1. AlN, Ge replacing Al neighboring Hf replacing Al, global-minimum configuration found for each charge state: DD-r²SCAN (remark: not checked against measurements) trap level E_t − E_v (-1/0) 5.26 eV, d(E_T − E_V)/dp, 0/-1 level 6 meV/GPa, pressure coefficient of E_C − ε(0/-1) 37 meV/GPa
2. GaSb, Be replacing Ga: DD-RSH-CAM + a hydrogenic model with r²SCAN's band mass (remark: an unsure finite-size correction; spin-orbit coupling matters here, and is left out; this method missed its lab check) trap level E_t − E_v (-1/0) 0.02 eV, trap depth E_c − E_t (-1/0) 1.00 eV
3. polar orthorhombic HfO2 (space group Pca2_1), La replacing Hf neighboring Y replacing Hf, global-minimum configuration found for each charge state: DFT (r2SCAN) (remark: the pair may not be bound; its two charges lie on unlike sites or axes; not checked against measurements) trap level E_t − E_v (-2/0) 0.28 eV, d(E_T − E_V)/dp, 0/-2 level 7 meV/GPa, pressure coefficient of E_C − ε(0/-2) 4 meV/GPa
4. corundum-type Ga2O3, Rh replacing Ga: DD-RSH-CAM (remark: less sure for a partly filled d or f shell; the host's gap may be too wide) trap level E_t − E_v (+1/+2) 1.31 eV, trap depth E_c − E_t (+1/+2) 4.58 eV, trap level E_t − E_v (0/+1) 2.24 eV, trap depth E_c − E_t (0/+1) 3.65 eV, trap level E_t − E_v (-1/0) 5.49 eV, trap depth E_c − E_t (-1/0) 0.41 eV
5. zircon-type HfSiO4, P replacing O: r²SCAN with HSE06 band edges (remark: an unsure finite-size correction; the host's gap may be too narrow; this method missed its lab check) trap level E_t − E_v (+5/+7) 1.26 eV, trap depth E_c − E_t (+5/+7) 5.98 eV
6. Ni_S in free-standing monolayer 1T-SnS2: r²SCAN+rVV10 (remark: the same atoms are lower as another defect; such values missed their lab check) trap level E_t − E_v (-1/0) 2.02 eV, trap depth E_c − E_t (-1/0) -0.07 eV, CTL (0/-1) w.r.t. vacuum -5.09 eV
7. luzonite-type Ga0.75Al0.25As, Si interstitial, atomically ordered alloy: G0W0@r²SCAN + r²SCAN relaxation energies (remark: a lower state may be missing; not converged with the cell's size; not checked against measurements) trap level E_t − E_v (0/+2) 0.94 eV
8. MgAl2O4 spinel (space group Fd-3m), Ti on Mg's site: hybrid DFT (HSE06) (remark: less sure for a partly filled d or f shell; the host's gap may be too narrow; this method missed its lab check) trap level E_t − E_v (+1/+2) 3.59 eV, trap depth E_c − E_t (+1/+2) 3.59 eV, trap level E_t − E_v (0/+1) 5.29 eV, trap depth E_c − E_t (0/+1) 1.89 eV
9. tetragonal SrTiO3 (space group I4/mcm), vanadium replacing Ti, total magnetic moment 1 μB for q = 0 and 2 μB for q = -1: HISS (remark: depends on the cell's size; may include a distortion of the host itself; this method missed its lab check) trap level E_t − E_v (-1/0) 2.68 eV, trap depth E_c − E_t (-1/0) 1.38 eV
10. wurtzite BeO (space group P6_3mc), Ag interstitial: DD-RSH-CAM (remark: a lower state may be missing; the carriers may be the host's own; less sure for a partly filled d or f shell; a charge may not be stable; the host's gap may be too wide; this method missed its lab check) trap level E_t − E_v (+2/+3) 1.02 eV, trap depth E_c − E_t (+2/+3) 10.64 eV
11. zincblende ZnS (space group F-43m), Hf replacing Zn: DD-RSH-CAM (remark: spin-orbit coupling matters here, and is left out; less sure for a partly filled d or f shell) trap level E_t − E_v (+1/+2) 2.56 eV, trap depth E_c − E_t (+1/+2) 1.53 eV, trap level E_t − E_v (0/+1) 3.55 eV, trap depth E_c − E_t (0/+1) 0.54 eV
12. ordered Hf0.5Zr0.5O2 (space group P2_1), Pd interstitial, atomically ordered alloy: DD-RSH-CAM (remark: a lower state may be missing; less sure for a partly filled d or f shell; a charge may not be stable; this method missed its lab check) trap level E_t − E_v (-4/-3) 5.90 eV, trap depth E_c − E_t (-4/-3) 0.83 eV
13. excess Ag atom in non-crystalline La2O3, mean of per-cell minimum-energy sites: DFT (r2SCAN) (remark: not checked against measurements; a learned potential made the glass) trap level E_t − E_v (-1/+1) 2.25 eV
14. interstitial La impurity in hydrogenated silicon carbonitride dielectric (amorphous SiCN:H, [H] = 21 at.%), mean of per-cell minimum-energy sites: r²SCAN+rVV10 on r²SCAN geometries (remark: not checked against measurements; the glass is a bond-switching model; the guest binds to a flaw of the glass in some cells) trap level E_t − E_v (0/+1) 2.15 eV
15. extra Ag atom in amorphous phosphosilicate with eight Si per P, mean of per-cell minimum-energy sites: DD-PBE0 on r²SCAN geometries (remark: not checked against measurements; the glass is a bond-switching model) trap level E_t − E_v (-1/+1) 6.98 eV
16. tetragonal ordered Mg0.5Zn0.5Se (space group P-4m2), Si interstitial, atomically ordered alloy: G0W0@r²SCAN + r²SCAN+rVV10 relaxation energies (remark: a lower state may be missing; the guest may have taken a host atom's site; an unsure finite-size correction; the host's gap may be too narrow; not converged with the cell's size; not checked against measurements) trap level E_t − E_v (+2/+4) 0.98 eV